- S₄SeTeW₃ (No. 8): HSE06+D3 energy of mixing ΔE_mix (reference states: W₃S₅Te and W₃Se₅Te, both in space group Cm) -3.983 meV/atom